{"formula": "manganese palladium boride Mn2Pd2B", "sg": "P4/mmm", "xc": "DFT-r2SCAN", "energy of formation [eV per atom]": -0.09}
{"formula": "cobalt oxyfluoride", "sg": "Pmmn", "xc": "r2SCAN+U+rVV10", "energy of formation [eV per atom]": -1.53}
{"formula": "lithium tantalum oxide LiTa27O27", "sg": "P4/mmm", "xc": "DFT-r2SCAN", "energy of formation [eV per atom]": -2.12}
{"formula": "rhodium vanadium sulfide RhVS3", "sg": "R-3", "xc": "r2SCAN+rVV10", "energy of formation [eV per atom]": -0.91}